Simulation summary

Within HSE06, TaK2Cl6 (I4/mmm, No. 139) is found to have a theoretical bandgap of 1.4 eV.
Within HSE06, Pu2LiCl8 (C2/m, No. 12) is found to have a theoretical bandgap of 0.0 eV.